First-principles data

AgSc7Hf16N16 [Fmmm] by DFT-PBEsol -> bulk modulus B_0 174 GPa
MoBe [Cmcm], (021) surface by DFT (r2SCAN) -> workfunction 4.73 eV
Y3NTe3 [P2_1/c, No. 14] by DFT (r2SCAN) -> magnetic moment 0.00 Bohr magnetons per atom
CePd2In [P63/mmc], (10-13) surface by RPBE -> adsorption energy of intact N2 (RPBE) -0.50 eV
pyrite-type PtN2, Ir at the Pt position (IrPt) by derived from HSE06 and from a hydrogen-like model (on r2SCAN's band mass) -> impurity acceptor level depth, measured from the closest band edge 0.01 eV
AlZn3Sc4 [R-3m, No. 166] by DFT (r2SCAN) -> Wulff shape elongation 1.01, flatness of the equilibrium crystal shape 1, weighted surface energy of the Wulff shape 1.51 J/m², E_f of a 5 nm nanoparticle -0.208 eV per atom, particle sphericity from the Wulff construction 0.96
MgZn4Te5 [P3m1] by hybrid DFT (HSE06) -> computed lowest direct bandgap 2.29 eV, computed band gap including spin-orbit coupling 1.98 eV
AgGd2O4 [Cmce, No. 64] by DFT (r2SCAN) (remark: the magnetic order is undecided) -> energy change from FM to the most stable non-FM ordering -4.3 meV per magnetic atom
HfMnAs [Pnma] by DFT (r2SCAN) -> modulus of rigidity 76 GPa, tensile modulus 192 GPa
GeAs [C2/m] by vdW-DF-cx -> magnetic moment 0.00 Bohr magnetons per atom
MgB4 [Pnma, No. 62] by AFQMC on cohesion (against r2SCAN+rVV10) -> cohesive energy correction ΔE_coh from AFQMC -0.33 eV per atom
InPd2Sr [P6_3/mmc, No. 194], (11-24) surface plane by DFT (r2SCAN) -> surface energy per unit area 0.91 J/m²
Mo8Zr7FeO32 [C2, No. 5] by r2SCAN+U -> ΔE_f -2.75 eV per atom
Nb2Sr2O7 [Cmc2_1, No. 36] by G0W0@r2SCAN (with r2SCAN's spin-orbit coupling added) -> computed smallest direct gap from G0W0 with spin-orbit coupling 4.79 eV, lowest direct bandgap relative to the fundamental bandgap (one-shot GW with spin-orbit interaction) 0.22 eV
Pt2K2Ge [C2/c, No. 15], no spin by optB86b-vdW -> ΔE_f -0.34 eV per atom
ZrCs2O3 [Cmcm, No. 63] by DFT (r2SCAN) -> ΔE_f -2.67 eV per atom
Fe2WO6 [P42/mnm], (110) surface by DFT (r2SCAN) -> VBM depth below vacuum 7.45 eV
HgAs2 [C2/m], (001) surface by r2SCAN+D4 -> surface energy per unit area 0.24 J/m²
Al4In4Cu8Te15I [P1, No. 1] by HSEsol -> theoretical density 5.67 g/cm³, energy relative to the most stable decomposition products 52 meV/atom
Zn6RhCa2 [R-3m, No. 166], (11-20) surface plane by DFT (r2SCAN) -> workfunction 3.62 eV
Rh3Hf5 [P4/mmm, No. 123] by DFT (r2SCAN) -> ΔE_f -0.71 eV per atom
CoY2Ge4 [Amm2, No. 38] by DFT (r2SCAN) -> bulk modulus B_0 92 GPa
Ni2ScGe [P6_3/mmc, No. 194] by DFT (r2SCAN) -> theoretical density 6.91 g/cm³, energy relative to the most stable decomposition products 25 meV/atom, cohesive energy per atom 4.93 eV per atom, electronic DOS g(E_F) 0.50 per eV per atom
BaIrIn2 [Cmcm], neutral In vacancy by DFT (r2SCAN) -> change in net spin moment caused by a single vacancy 0.00 μ_B
CuLa2RbSe4 [Cmcm, No. 63] by hybrid DFT (HSE06) -> magnetic moment 0.00 Bohr magnetons per atom
KSnSb [P63mc], (10-10) surface by r2SCAN+rVV10 -> surface energy per unit area 0.51 J/m²
CrGa15Bi8P8 [C2] by r2SCAN+rVV10 -> modulus of rigidity 34 GPa, tensile modulus 86 GPa
HfPS [Immm, No. 71] by r2SCAN+rVV10 -> computed VBM–CBM gap 0.00 eV
HgSb2 [I4122] by r2SCAN+rVV10 -> theoretical density 7.79 g/cm³, energy relative to the most stable decomposition products 73 meV/atom, cohesive energy per atom 2.04 eV per atom, electronic DOS g(E_F) 0.17 per eV per atom
Ti3MgBa2O9 [P4/mmm, No. 123], (001) surface plane by r2SCAN+rVV10 (remark: a learned potential puts a cut that couldn't be used 0.29 J/m² lower; the crystal distorts in a learned potential) -> EA (semi-local DFT) 4.58 eV, VBM depth below vacuum (semi-local functional) 6.78 eV
Y11Ir4Tl9 [Cmmm], (100) surface by DFT (r2SCAN) -> workfunction 3.03 eV
CoSc6Sb2 [P-62m, No. 189] by r2SCAN+rVV10 -> magnetic moment 0.37 Bohr magnetons per atom